Q: What does r2SCAN give for YLu₃Sb₂Se₂ (space group Cm, monoclinic)?
A: The density of states within about 0.2 eV of the Fermi level is 0.375 states/eV per atom.

Q: What does PBEsol give for CuAg₃ (space group P6̄m2, hexagonal)?
A: The density of states within about 0.2 eV of the Fermi level is 0.295 states/eV per atom, the shear modulus (Hill average) is 37.21 GPa, the Young's modulus (Hill average) is 101.5 GPa, the elastic constant C11 is 177.1 GPa, the elastic constant C12 is 110.6 GPa and the elastic constant C13 is 86.51 GPa.

Task: estimate the PBEsol result for TiVMo₂O₆ (space group R3, rhombohedral) (+3.6% biaxial strain parallel to (0001), zero out-of-plane strain) (remark: doubtful: it relaxed to a cell whose proportions differ from the given one's by over 8%).
Answer: density of states within about 0.2 eV of the Fermi level 0.487 states/eV per atom, spin polarisation near the Fermi level -54.75 %, largest spin moment on one atom 1.263 μB, energy relative to the unstrained cell 34.25 meV/atom and mean in-plane stress, positive in tension 13.77 GPa

Q: What does r2SCAN give for Heusler TiNi2Ga (space group Fm-3m)?
A: The density of states within about 0.2 eV of the Fermi level is 0.795 states/eV per atom, the mean Fermi velocity is 2.904 10⁵ m/s, the Drude plasma energy (mean over directions) is 3.989 eV and the resistivity times mean free path, ρλ (mean over directions) is 9.747 10⁻¹⁶ Ω m².

Q: What does r2SCAN give for rutile-type iridium oxide (uniaxially strained by -3% along [001])?
A: The density of states within about 0.2 eV of the Fermi level is 0.476 states/eV per atom, the Drude plasma energy (mean over directions) is 3.941 eV, the Drude plasma energy (in the basal plane) is 4.338 eV, the Drude plasma energy (along c) is 2.992 eV, the resistivity times mean free path, ρλ (mean over directions) is 11.87 10⁻¹⁶ Ω m² and the resistivity times mean free path, ρλ (in the basal plane) is 10.24 10⁻¹⁶ Ω m².

Q: What does r2SCAN give for ScNi₂B₂ (space group C2/c, monoclinic) (at the lattice parameters of YNi₂B₂)?
A: The density of states within about 0.2 eV of the Fermi level is 0.471 states/eV per atom.

Task: estimate the r²SCAN+SOC result for In₃AlN₃P (space group P3m1, trigonal).
Answer: density of states within about 0.2 eV of the Fermi level 0.074 states/eV per atom

Task: estimate the SG4 result for CdSc₂Ag (space group P4/mmm, tetragonal).
Answer: density of states within about 0.2 eV of the Fermi level 0.983 states/eV per atom and mean Fermi velocity 2.819 10⁵ m/s